Simulation summary

Q: What does r2SCAN on HSE06 geometries give for Ir_Si in low quartz (SiO2) (charge 0, spin 3/2, about C1 symmetry, nucleus: O with 2 Si at 1.61 Å, 3.57 Å from the atom with the most spin)?
A: The oxygen-17 quadrupole coupling constant (QCC) is -5.41 MHz and the integrated spin magnetization in the atom's Voronoi volume is 0.006 electrons.